Relaxed structures from a DFT study of interstitial Al at the perfect screw dislocation in Si (Fd-3m)

They can include metastable forms and reference structures, such as a clean host or a free molecule. Learned potentials proposed many of the starting structures, and made any amorphous part.

The defect in the dipole's cell (AlSi576, charge +3), relaxed in r2SCAN:
577
Lattice="20.3435 -18.8596 1.9249 19.8426 18.8596 -1.9245 0 0 15.3992" pbc="T T T"
Si 28.89 9.815 -0.964
Si 13.285 8.961 -0.69
Si 26.656 9.075 -0.736
Si 13.276 6.605 -0.624
Si 15.503 9.769 -0.553
Si 24.412 13.011 -0.583
Si 17.76 5.876 -0.464
Si 24.432 5.932 -0.541
Si 19.977 6.683 -0.454
Si 19.972 9.041 -0.498
Si 22.193 9.845 -0.543
Si 15.505 12.128 -0.519
Si 22.19 12.205 -0.489
Si 17.723 12.931 -0.447
Si 17.784 3.52 -0.319
Si 17.704 15.288 -0.311
Si 19.913 16.105 -0.294
Si 13.563 -0.453 0.048
Si 15.727 0.361 -0.025
Si 22.254 0.42 -0.036
Si 39.064 0.386 0.012
Si 19.856 18.458 -0.041
Si 5.598 0.443 0.078
Si 24.643 -3.494 0.402
Si 13.498 -2.812 0.362
Si 5.487 2.788 0.36
Si 34.522 3.472 0.388
Si 26.882 -2.713 0.548
Si 32.291 2.661 0.501
Si 11.313 -3.702 0.644
Si 7.717 3.512 0.61
Si 11.305 -6.021 0.717
Si 7.71 5.886 0.705
Si 29.148 -6.668 0.845
Al 28.993 0.317 0.791
Si 30.021 6.654 0.829
Si 29.146 -9.033 0.923
Si 30.019 9.018 0.91
Si 9.052 -6.685 1.039
Si 9.927 9.015 0.972
Si 27.784 5.935 1.13
Si 9.924 6.652 1.052
Si 31.359 -5.892 1.187
Si 27.771 3.584 1.207
Si 12.161 9.76 1.19
Si 25.543 9.853 1.23
Si 31.349 -3.509 1.295
Si 12.199 2.677 1.35
Si 14.407 5.84 1.343
Si 25.544 12.217 1.295
Si 6.764 -2.662 1.374
Si 16.627 6.642 1.438
Si 23.319 6.707 1.398
Si 16.625 9 1.386
Si 23.317 9.067 1.365
Si 18.845 9.804 1.427
Si 14.382 12.91 1.394
Si 4.547 -3.484 1.497
Si 33.586 -2.804 1.536
Si 25.561 2.792 1.516
Si 14.419 3.482 1.494
Si 21.099 5.908 1.477
Si 18.84 12.161 1.472
Si 21.057 12.968 1.457
Si 10.281 -0.549 1.604
Si 18.91 2.736 1.638
Si 21.12 3.55 1.616
Si 21.033 15.323 1.603
Si 33.473 -0.464 1.828
Si 23.369 -0.382 1.912
Si 2.2 0.418 1.904
Si 12.399 0.354 1.884
Si 18.968 0.385 1.917
Si 25.55 0.446 1.857
Si 35.699 0.36 1.917
Si 16.767 -0.433 1.96
Si 6.678 -0.337 2.025
Si 19.161 -16.12 2.185
Si 21.371 -15.305 2.203
Si 21.279 -3.537 2.213
Si 16.826 -2.788 2.191
Si 21.351 -12.947 2.337
Si 19.089 -6.698 2.342
Si 14.613 -3.591 2.292
Si 23.492 -2.724 2.267
Si 35.653 2.704 2.266
Si 4.362 3.576 2.285
Si 16.88 -12.221 2.374
Si 23.569 -12.145 2.412
Si 16.875 -9.86 2.427
Si 23.569 -9.785 2.445
Si 19.097 -9.058 2.386
Si 14.627 -5.947 2.423
Si 21.309 -5.894 2.355
Si 14.654 -13.024 2.462
Si 25.795 -6.622 2.52
Si 10.151 -2.772 2.511
Si 12.411 -9.097 2.619
Si 25.789 -8.979 2.583
Si 12.412 -6.747 2.629
Si 28.053 -3.488 2.611
Si 31.157 3.476 2.562
Si 28.033 -5.86 2.713
Si 8.811 2.869 2.655
Si 31.149 5.844 2.69
Si 8.709 0.564 2.932
Si 28.894 9.821 2.889
Si 7.934 -5.866 3.029
Si 11.056 5.848 3.042
Si 32.511 -6.748 3.106
Si 28.911 2.858 3.107
Si 26.672 6.685 3.118
Si 26.668 9.053 3.118
Si 7.944 -3.497 3.153
Si 28.789 0.532 3.219
Si 11.057 3.482 3.185
Si 13.28 6.63 3.228
Si 13.279 8.991 3.161
Si 30.259 -2.77 3.267
Si 24.441 5.928 3.315
Si 19.969 9.035 3.349
Si 15.503 9.777 3.296
Si 22.19 9.838 3.304
Si 15.501 12.134 3.328
Si 24.408 13.001 3.255
Si 17.752 5.869 3.383
Si 19.971 6.676 3.393
Si 22.187 12.197 3.357
Si 17.718 12.938 3.403
Si 34.715 -3.593 3.454
Si 3.397 -2.716 3.476
Si 15.559 2.696 3.473
Si 17.773 3.511 3.526
Si 24.457 3.573 3.451
Si 17.7 15.295 3.539
Si 36.926 -2.787 3.552
Si 22.245 2.767 3.556
Si 19.909 16.108 3.558
Si 3.246 -0.376 3.819
Si 26.705 -0.37 3.807
Si 36.88 -0.433 3.788
Si 15.595 0.354 3.836
Si 22.303 0.416 3.826
Si 39.085 0.385 3.834
Si 19.842 18.459 3.828
Si 13.371 -0.46 3.932
Si 20.108 -0.403 3.854
Si 5.409 0.439 3.895
Si 32.512 0.36 3.883
Si 22.497 -16.091 4.104
Si 18.029 -15.345 4.139
Si 17.95 -3.569 4.129
Si 20.161 -2.756 4.11
Si 13.484 -2.805 4.21
Si 5.474 2.797 4.211
Si 18.007 -12.987 4.28
Si 24.689 -12.928 4.339
Si 20.227 -12.181 4.27
Si 20.221 -9.822 4.313
Si 15.753 -6.727 4.335
Si 22.437 -6.66 4.304
Si 17.972 -5.926 4.262
Si 24.63 -3.497 4.256
Si 30.448 -0.602 4.319
Si 34.526 3.489 4.253
Si 13.539 -12.246 4.435
Si 15.756 -9.086 4.368
Si 22.443 -9.02 4.356
Si 24.658 -5.858 4.405
Si 26.851 -2.695 4.396
Si 32.307 2.681 4.395
Si 26.911 -12.147 4.51
Si 13.536 -9.891 4.5
Si 26.912 -9.792 4.523
Si 11.253 -3.529 4.458
Si 7.657 3.686 4.496
Si 11.264 -5.904 4.552
Si 7.669 6.005 4.571
Si 29.154 -6.689 4.7
Si 30.02 6.652 4.682
Si 29.142 -9.046 4.77
Si 9.931 9.023 4.825
Si 30.019 9.016 4.757
Si 9.048 -6.673 4.895
Si 9.921 6.665 4.898
Si 31.409 -6.039 5.027
Si 27.797 5.901 5.023
Si 31.427 -3.724 5.116
Si 27.799 3.535 5.133
Si 12.164 9.759 5.069
Si 25.534 9.861 5.065
Si 25.532 12.219 5.14
Si 6.772 -2.694 5.194
Si 12.207 2.647 5.225
Si 14.405 5.829 5.189
Si 23.314 6.707 5.244
Si 16.625 8.998 5.234
Si 23.313 9.066 5.213
Si 4.552 -3.5 5.334
Si 14.425 3.466 5.346
Si 21.096 5.907 5.323
Si 16.625 6.638 5.287
Si 18.845 9.805 5.274
Si 18.844 12.164 5.317
Si 14.389 12.905 5.253
Si 21.062 12.972 5.304
Si 33.606 -2.814 5.389
Si 25.574 2.786 5.384
Si 21.042 15.331 5.448
Si 8.687 0.533 5.451
Si 18.904 2.737 5.48
Si 21.116 3.55 5.459
Si 33.686 -0.454 5.708
Si 6.57 -0.371 5.73
Si 18.972 0.383 5.73
Si 25.637 0.442 5.721
Si 16.779 -0.434 5.756
Si 23.429 -0.376 5.782
Si 2.201 0.417 5.801
Si 35.847 0.361 5.776
Si 12.29 0.323 5.876
Si 19.166 -16.123 6.027
Si 21.377 -15.313 6.048
Si 16.821 -2.786 6.03
Si 14.61 -3.593 6.136
Si 21.286 -3.531 6.069
Si 23.5 -2.719 6.127
Si 35.682 2.701 6.111
Si 4.359 3.576 6.141
Si 21.354 -12.955 6.185
Si 16.886 -12.212 6.229
Si 19.1 -9.052 6.239
Si 19.092 -6.693 6.197
Si 21.311 -5.889 6.209
Si 14.665 -13.014 6.326
Si 23.573 -12.155 6.261
Si 16.878 -9.853 6.28
Si 23.567 -9.797 6.294
Si 14.629 -5.949 6.263
Si 12.408 -9.09 6.443
Si 25.793 -9.017 6.428
Si 12.405 -6.732 6.431
Si 25.788 -6.656 6.365
Si 28.017 -3.519 6.433
Si 8.819 2.755 6.363
Si 31.131 3.481 6.43
Si 10.16 -2.883 6.502
Si 31.139 5.851 6.548
Si 28.015 -5.882 6.558
Si 28.89 9.819 6.735
Si 10.259 -0.578 6.781
Si 30.417 -0.628 6.766
Si 7.917 -5.864 6.884
Si 11.04 5.841 6.886
Si 26.646 6.736 6.945
Si 32.517 -6.752 7.005
Si 7.913 -3.498 7.029
Si 30.27 -2.934 6.97
Si 11.025 3.475 7.007
Si 13.287 8.955 7.011
Si 26.653 9.084 6.955
Si 28.924 2.753 7.058
Si 13.277 6.602 7.076
Si 15.504 9.766 7.147
Si 24.411 13.013 7.107
Si 17.758 5.877 7.233
Si 24.434 5.932 7.161
Si 19.975 6.683 7.24
Si 19.971 9.042 7.199
Si 22.192 9.846 7.152
Si 15.509 12.125 7.181
Si 22.189 12.206 7.208
Si 34.725 -3.6 7.306
Si 3.414 -2.715 7.316
Si 15.574 2.705 7.329
Si 24.444 3.576 7.299
Si 17.725 12.93 7.253
Si 36.931 -2.788 7.412
Si 22.232 2.77 7.402
Si 17.783 3.521 7.376
Si 17.708 15.286 7.39
Si 19.916 16.104 7.406
Si 32.437 0.319 7.596
Si 13.561 -0.452 7.743
Si 3.373 -0.372 7.678
Si 20.068 -0.402 7.694
Si 26.671 -0.376 7.732
Si 36.902 -0.438 7.682
Si 15.725 0.362 7.667
Si 22.271 0.417 7.656
Si 39.082 0.388 7.706
Si 19.859 18.457 7.661
Si 5.596 0.443 7.777
Si 22.492 -16.088 7.963
Si 18.046 -15.338 7.986
Si 17.939 -3.563 7.976
Si 20.15 -2.754 7.957
Si 28.796 0.534 7.978
Si 18.017 -12.982 8.128
Si 20.234 -12.178 8.117
Si 17.964 -5.922 8.112
Si 24.644 -3.504 8.106
Si 13.498 -2.811 8.06
Si 5.486 2.787 8.059
Si 34.533 3.472 8.089
Si 24.691 -12.928 8.198
Si 20.226 -9.82 8.161
Si 15.752 -9.082 8.219
Si 22.446 -9.019 8.204
Si 15.744 -6.723 8.186
Si 22.439 -6.661 8.154
Si 24.661 -5.863 8.25
Si 32.315 2.649 8.209
Si 13.528 -12.229 8.287
Si 13.524 -9.864 8.348
Si 11.313 -3.701 8.342
Si 26.866 -2.699 8.255
Si 7.716 3.51 8.31
Si 26.905 -12.129 8.409
Si 26.909 -9.779 8.401
Si 11.305 -6.019 8.416
Si 7.709 5.884 8.406
Si 29.15 -6.679 8.548
Si 30.016 6.676 8.533
Si 29.145 -9.041 8.625
Si 30.021 9.035 8.611
Si 9.052 -6.683 8.737
Si 9.928 9.009 8.674
Si 27.763 6.009 8.848
Si 9.924 6.647 8.754
Si 31.378 -5.947 8.89
Si 27.752 3.686 8.922
Si 12.166 9.743 8.898
Si 25.535 9.872 8.917
Si 31.388 -3.589 8.98
Si 12.199 2.677 9.049
Si 14.407 5.84 9.045
Si 25.54 12.231 8.988
Si 6.763 -2.662 9.072
Si 16.628 6.642 9.137
Si 23.311 6.714 9.092
Si 16.626 8.999 9.087
Si 23.313 9.074 9.062
Si 18.845 9.804 9.126
Si 14.386 12.902 9.097
Si 4.546 -3.483 9.192
Si 33.603 -2.816 9.233
Si 25.568 2.793 9.224
Si 14.419 3.482 9.193
Si 21.094 5.91 9.173
Si 18.841 12.161 9.173
Si 21.057 12.967 9.157
Si 10.281 -0.549 9.301
Si 18.904 2.738 9.334
Si 21.113 3.553 9.31
Si 21.033 15.323 9.304
Si 33.543 -0.467 9.506
Si 23.343 -0.377 9.628
Si 2.202 0.418 9.606
Si 12.4 0.354 9.582
Si 18.96 0.386 9.603
Si 25.515 0.436 9.568
Si 35.748 0.359 9.609
Si 16.761 -0.432 9.652
Si 6.676 -0.337 9.725
Si 19.167 -16.119 9.882
Si 21.375 -15.303 9.902
Si 21.278 -3.536 9.913
Si 16.825 -2.786 9.889
Si 21.353 -12.947 10.037
Si 19.09 -6.697 10.042
Si 14.613 -3.588 9.991
Si 23.488 -2.719 9.965
Si 35.673 2.704 9.96
Si 4.362 3.576 9.986
Si 16.885 -12.219 10.075
Si 23.57 -12.145 10.112
Si 16.877 -9.858 10.127
Si 23.569 -9.785 10.145
Si 19.099 -9.056 10.086
Si 14.629 -5.944 10.122
Si 21.308 -5.892 10.055
Si 14.663 -13.023 10.163
Si 25.793 -6.624 10.219
Si 10.152 -2.771 10.21
Si 31.16 3.495 10.238
Si 12.414 -9.088 10.319
Si 25.788 -8.981 10.284
Si 12.414 -6.74 10.328
Si 28.044 -3.492 10.294
Si 28.03 -5.863 10.41
Si 8.811 2.869 10.356
Si 31.155 5.859 10.383
Si 28.826 0.567 10.489
Si 8.709 0.563 10.631
Si 28.892 9.836 10.588
Si 7.933 -5.862 10.727
Si 11.057 5.846 10.744
Si 32.521 -6.771 10.816
Si 28.914 2.882 10.763
Si 26.638 6.76 10.804
Si 26.652 9.106 10.817
Si 7.944 -3.494 10.851
Si 30.275 -2.825 10.9
Si 11.057 3.481 10.886
Si 13.282 6.627 10.934
Si 13.28 8.988 10.871
Si 24.429 5.944 11.011
Si 19.969 9.036 11.05
Si 15.504 9.775 10.999
Si 22.189 9.84 11.004
Si 15.502 12.132 11.033
Si 24.408 13.001 10.957
Si 24.44 3.586 11.136
Si 17.752 5.869 11.084
Si 19.97 6.677 11.092
Si 22.187 12.199 11.058
Si 17.719 12.937 11.106
Si 34.722 -3.601 11.154
Si 3.397 -2.718 11.176
Si 15.558 2.697 11.173
Si 17.771 3.511 11.226
Si 17.699 15.294 11.245
Si 36.931 -2.79 11.255
Si 22.23 2.777 11.253
Si 19.908 16.107 11.262
Si 3.245 -0.377 11.522
Si 20.073 -0.403 11.548
Si 36.89 -0.436 11.496
Si 26.795 -0.318 11.473
Si 15.595 0.354 11.533
Si 22.251 0.424 11.514
Si 32.574 0.378 11.529
Si 39.091 0.384 11.541
Si 19.839 18.458 11.537
Si 13.372 -0.458 11.63
Si 5.408 0.438 11.596
Si 30.487 -0.588 11.685
Si 22.497 -16.091 11.805
Si 18.043 -15.342 11.838
Si 17.947 -3.568 11.828
Si 20.157 -2.755 11.808
Si 24.643 -3.471 11.948
Si 13.485 -2.802 11.91
Si 5.473 2.797 11.912
Si 34.543 3.495 11.942
Si 18.014 -12.983 11.979
Si 24.689 -12.929 12.039
Si 20.233 -12.177 11.971
Si 20.226 -9.816 12.013
Si 15.754 -6.723 12.034
Si 22.443 -6.65 12.003
Si 17.972 -5.925 11.962
Si 13.544 -12.237 12.131
Si 15.759 -9.082 12.067
Si 22.448 -9.012 12.056
Si 24.665 -5.839 12.101
Si 26.867 -2.655 12.079
Si 32.326 2.69 12.055
Si 26.911 -12.148 12.21
Si 13.54 -9.884 12.199
Si 26.912 -9.793 12.223
Si 11.254 -3.524 12.157
Si 7.657 3.687 12.197
Si 11.265 -5.897 12.251
Si 7.67 6.006 12.271
Si 29.152 -6.691 12.395
Si 30.019 6.668 12.368
Si 29.142 -9.048 12.47
Si 9.931 9.025 12.525
Si 30.021 9.028 12.454
Si 9.048 -6.662 12.595
Si 9.921 6.667 12.599
Si 31.405 -6.038 12.721
Si 27.77 3.634 12.742
Si 27.775 5.975 12.678
Si 31.42 -3.72 12.795
Si 12.159 9.773 12.773
Si 25.53 9.871 12.779
Si 25.531 12.227 12.848
Si 6.773 -2.693 12.894
Si 12.209 2.647 12.927
Si 14.406 5.827 12.893
Si 23.309 6.713 12.945
Si 16.626 8.997 12.936
Si 23.31 9.071 12.915
Si 4.553 -3.501 13.035
Si 14.427 3.465 13.048
Si 21.092 5.91 13.025
Si 16.627 6.637 12.989
Si 18.847 9.803 12.976
Si 18.845 12.163 13.019
Si 14.384 12.91 12.954
Si 21.063 12.971 13.006
Si 33.599 -2.82 13.082
Si 25.57 2.806 13.061
Si 21.043 15.33 13.15
Si 8.689 0.533 13.151
Si 18.9 2.738 13.182
Si 21.108 3.554 13.16
Si 25.557 0.44 13.332
Si 33.669 -0.459 13.393
Si 6.572 -0.37 13.43
Si 18.961 0.385 13.435
Si 16.772 -0.434 13.459
Si 23.357 -0.369 13.464
Si 2.2 0.415 13.505
Si 35.835 0.36 13.478
Si 12.293 0.323 13.578
Si 19.169 -16.123 13.73
Si 16.82 -2.785 13.73
Si 21.379 -15.313 13.75
Si 14.61 -3.592 13.836
Si 21.285 -3.53 13.767
Si 23.496 -2.71 13.818
Si 35.677 2.702 13.809
Si 4.359 3.576 13.842
Si 21.357 -12.954 13.886
Si 16.89 -12.209 13.926
Si 19.102 -9.05 13.938
Si 19.093 -6.692 13.896
Si 21.312 -5.887 13.907
Si 28.358 0.56 13.865
Si 14.669 -13.009 14.02
Si 23.575 -12.152 13.962
Si 16.88 -9.851 13.979
Si 23.569 -9.794 13.993
Si 14.63 -5.947 13.963
Si 12.409 -9.083 14.14
Si 25.794 -9.012 14.126
Si 12.406 -6.727 14.13
Si 25.789 -6.649 14.06
Si 28.01 -3.512 14.103
Si 8.819 2.755 14.063
Si 31.145 3.474 14.084
Si 10.161 -2.882 14.203
Si 30.442 -0.605 14.211
Si 31.132 5.846 14.23
Si 28.016 -5.877 14.25
Si 10.261 -0.577 14.483
Si 7.917 -5.861 14.587
Si 30.247 -2.895 14.627
Si 28.902 2.791 14.607
Si 11.04 5.843 14.586
Si 26.65 6.723 14.648
Si 32.506 -6.73 14.712
Si 7.914 -3.496 14.731
Si 11.025 3.476 14.707
Si 34.711 -3.594 15.009
Si 3.416 -2.718 15.019
Si 15.575 2.703 15.032
Si 24.441 3.575 14.986
Si 36.921 -2.785 15.114
Si 22.229 2.771 15.101
Si 32.399 0.337 15.28
Si 3.376 -0.374 15.38
Si 20.057 -0.402 15.401
Si 26.635 -0.399 15.361
Si 36.876 -0.435 15.393
Si 22.492 -16.089 15.665
Si 18.044 -15.338 15.687
Si 17.939 -3.565 15.676
Si 20.15 -2.754 15.657
Si 18.016 -12.982 15.828
Si 20.234 -12.178 15.817
Si 17.963 -5.923 15.812
Si 24.691 -12.926 15.898
Si 20.227 -9.819 15.861
Si 15.751 -9.084 15.917
Si 22.448 -9.016 15.904
Si 15.743 -6.724 15.886
Si 22.442 -6.657 15.852
Si 24.667 -5.857 15.947
Si 13.525 -12.233 15.979
Si 13.521 -9.867 16.045
Si 26.906 -12.126 16.108
Si 26.91 -9.775 16.099
